First-principles data

formula; functional; remark; thermodynamic energy threshold E_thr at 0 K [eV]
dissociation of an isolated MoO2F2 molecule into MoOF2 and O⁻ upon capture of a free electron; r2SCAN-D4//ωB97X-D3(BJ); not checked against measurements; 5.19